At the HSE06+D3(BJ) level, HfVPt2Se8 [P2/m] (spins alternating (010) planes) (remark: doubtful: it includes the strain energy of another functional's geometry) shows an energy relative to the solution obtained from ferromagnetic initial spins of 37.81 meV per V atom. According to DFT-r2SCAN, tetragonal Re-Pd-Co compound RePd2Co [No. 139] (on the lattice of MnPd2Co) has a net spin moment of 0.8 Bohr magnetons per atom. According to HSEsol, MgHfNi4 [F-43m] has a cell volume per atom of 13 Å^3/atom. At the DFT-r2SCAN level, cubic sodium lithium nickel hydride Na2LiNiH6 [No. 225] (at 3 GPa) (remark: doubtful) shows a volume change of -5.585 %. At the DFT-PBEsol level, orthorhombic AuCu2GeTe4 [No. 40] shows a cell volume per atom of 27 Å^3/atom. At the DFT-HSE06 level, tetragonal Mn-Ni-Ag compound MnNi12Ag3 [No. 123] (remark: doubtful: the cells may be in different spin or electronic states, so their differences needn't come from the stated change) shows a net spin moment of 0.8 Bohr magnetons per atom. At the r2SCAN+D3(BJ) level, triclinic As2F12Zn [No. 2] (at 3 GPa) shows a m_e* of 0.73 m0. At the DFT-PBEsol level, cubic Mn-Sn compound Mn3Sn [No. 225] (-1.5% uniaxial strain along [001]) (remark: not the ground state) shows a net spin moment of 1.7 Bohr magnetons per atom. At the rVV10 level, orthorhombic molybdenum vanadium sulfide Mo3VS8 [No. 25] shows a cell volume per atom of 18 Å^3/atom. According to DFT-PBEsol, trigonal Sc-Ag-Cu compound Sc3Ag2Cu [No. 164] has a bulk modulus of 94 GPa. According to DFT-HSE06, CrMo2C2 [R-3m] has an E_f of 0.1 eV/atom. According to DFT-r2SCAN, rhombohedral barium lanthanum bismuth oxide Ba2LaBiO6 [No. 148] has an E_f of -2.6 eV/atom. According to TM, hexagonal CoHf3SSeTi3 [No. 174] (+1.6% biaxial strain in the (0001) plane, other dimensions held) has a density of states N(E) averaged over approximately E_F ± 0.2 eV of 0.624 states/eV per atom. At the r2SCAN+SOC level, CuAl2-type FeSn2 shows a net spin moment of 0.6 Bohr magnetons per atom. According to DFT-PBEsol, Y3PtAg2 [P4/mmm] has a c33 of 121.7 GPa, a c44 of 38.82 GPa, a VRH Poisson's ratio of 0.319, a polycrystalline P-wave velocity of 3.996 km s⁻¹, an isotropic aggregate V_S of 2.061 km s⁻¹ and a Debye temperature (elastic) of 244.7 K. At the DFT-r2SCAN level, rhombohedral lithium yttrium titanium oxide LiYTi2O6 [No. 146] (-0.5% uniaxial strain along [11-20]) shows a computed minimum direct band gap of 3.608 eV. According to DFT-PBEsol, orthorhombic AuOSY [No. 67] (remark: doubtful) has a m_h* (harmonic average over directions) of 0.287 m0. At the PET-OMat-S (machine-learned potential) level, rhombohedral Ba6N6ORe2 [No. 148] shows a bulk modulus of 46 GPa. According to rev-vdW-DF2, monoclinic Pt2Se5Te3Ti2 [No. 6] has an average Ti-site bond length (8 nearest neighbors) of 2.772 Å. According to DFT-PBEsol, tetragonal AgAlGeS4 [No. 82] (-1% uniaxial strain along [001]) has a strong-absorption onset (α = 10 μm⁻¹) of 2.471 eV, a R at 589 nm of 25.40 %, a real refractive index (589 nm) of 3.032, an extinction coefficient at 589 nm of 0.009, a real refractive index (193 nm) of 2.265 and an extinction coefficient at 193 nm of 1.733. According to DFT-r2SCAN, orthorhombic Mo-Ru-Ni compound MoRu3Ni2 [No. 38] (+1% uniaxial strain along [100]) has a distance from Mo to its farthest first-shell neighbor of 2.734 Å and an average lateral strain of -0.261 %. At the rVV10 level, triclinic C4H5NO4S [No. 2] (+2% biaxial strain in the (100) plane, other dimensions held) shows a m_h* (harmonic average over directions) of 4.258 m0, a strain energy per atom of 0.674 meV per atom and a direction-averaged in-plane stress σ_ip (positive for tension) of 0.499 GPa. At the DFT-PBEsol level, orthorhombic Ta-W-Co compound TaWCo6 [No. 25] (+2% biaxial strain in the (001) plane) shows a cell volume per atom of 12 Å^3/atom. According to DFT-PBEsol, RbLiCoSe2 [I-4m2] (remark: not the ground state) has a net spin moment of 0.5 Bohr magnetons per atom. At the DFT (LDA) level, CTe2 [Pbcn] (-1.6% biaxial strain in the (001) plane) (remark: doubtful) shows a m_e* of 0.62 m0. According to DFT-HSE06, tetragonal BaO4W (-1% biaxial strain in the (100) plane) has a cell volume per atom of 17 Å^3/atom. According to DFT-HSE06, orthorhombic AlAsGaN [No. 25] (Pmm2 order with 67% unlike pairs) has a density of states N(E) averaged over approximately E_F ± 0.4 eV of 0.069 states/eV per atom. According to DFT-HSE06, hexagonal barium nickel silicide BaNi2Si [No. 194] has a density of states N(E) averaged over approximately E_F ± 0.2 eV of 0.591 states/eV per atom. At the DFT-r2SCAN level, MnBeSeTe [P3m1] shows an E_f of -0.6 eV/atom. According to DFT-r2SCAN, Hf2MgSi2 [Immm] has a density of states N(E) averaged over approximately E_F ± 0.2 eV of 0.278 states/eV per atom. At the MN15 level, triclinic PS4Sc [No. 2] (-0.75% biaxial strain in the (001) plane) shows a computed bandgap of 4.5 eV. According to PET-OMat-S (machine-learned potential), monoclinic Pd-Sn-Pb compound Pd8Sn3Pb [No. 6] (-3% uniaxial strain along [100], other dimensions held) has a strain energy per atom of 7.560 meV per atom and a uniaxial stress σ (positive in tension) of -4.884 GPa.